{"formula": "amorphous oxide of In and Ga in the atomic ratio 1:2", "case": "Ga atom (bonded to 4 O; 3.59 Å from the defect) at an O vacancy (charge +2; the missing O was bonded to 1 In and 2 Ga; nearest metals In at 2.4 Å, Ga at 2.5 Å, Ga at 2.6 Å, Ga at 2.8 Å and Ga at 3.2 Å)", "xc": "LAK on r2SCAN geometries", "remark": "such values missed their lab check; a learned potential made the glass; includes a lasting rearrangement of the glass", "C_Q(⁷¹Ga) [MHz]": 18.7}
{"formula": "amorphous In-Ga-Zn oxide (In:Ga:Zn = 1:4:1)", "case": "Ga atom (bonded to 5 O; 3.85 Å from the defect) at an O vacancy holding two H (charge 0; as two H on metals; the missing O was bonded to 3 Ga and 1 Zn; nearest metals Ga at 1.7 Å, Ga at 2.0 Å, Ga at 2.4 Å, Zn at 2.7 Å and Ga at 3.5 Å)", "xc": "r2SCAN", "remark": "such values missed their lab check; a learned potential made the glass", "C_Q(⁷¹Ga) [MHz]": 11.8, "η_Q": 0.80}
{"formula": "amorphous oxide of In and Ga in the atomic ratio 1:5", "case": "Ga atom (bonded to 5 O; 3.63 Å from the defect) at interstitial H (charge +1; as a hydroxyl; nearest metals Ga at 2.4 Å, Ga at 2.6 Å, Ga at 2.7 Å, In at 2.8 Å and In at 2.9 Å)", "xc": "r2SCAN", "remark": "such values missed their lab check; a learned potential made the glass", "C_Q(⁷¹Ga) [MHz]": 8.9, "η_Q": 0.51}